DFT results

* CoPt$_4$Ni$_3$Si$_8$ (Pm), neutral vacancy on the platinum sublattice (V$_{\mathrm{Pt}}$) (site 1 of 4), cell size N$_{atoms}$ = 32: LDA density of states within about 0.4 eV of the Fermi level 0.277 states/eV per atom
* MgCo (Fd$\bar{3}$m), manganese-on-cobalt substitution (Mn$_{\mathrm{Co}}$) (site 1 of 2), 1/12 substitution: LDA (remark: doubtful: it includes the strain energy of another functional's geometry) substitution energy -0.22 eV
* HfTi$_7$C$_2$N$_2$ (Pmm2): r²SCAN lattice constant a 3.109 Å, lattice constant b 7.032 Å, lattice constant c 7.182 Å
* RuRh (P$\bar{3}$m1), (0001) surface plane, slab thickness = 17.1 Å: r2SCAN+SOC density of states within about 0.2 eV of the Fermi level 1.036 states/eV per atom
* Sr$_2$SnO$_4$ (P4$_2$/ncm), scandium-on-strontium substitution (Sc$_{\mathrm{Sr}}$), 1/8 substitution: r2SCAN+D3(BJ)-ATM substitution energy 0.81 eV
* NbAu$_2$ (I4/mmm): PBEsol+SOC density of states within about 0.4 eV of the Fermi level 0.668 states/eV per atom
* SrLaRu2Ge2 (P4mm), Ba substituting for La, 1 in 4: r²SCAN lattice constant a 4.368 Å, lattice constant c 7.310 Å, mean distance from the doped site to its 9 nearest neighbours 3.353 Å, change in volume per atom 2.282 %
* NbTaW$_7$ (Fmm2): WC density of states within about 0.4 eV of the Fermi level 0.413 states/eV per atom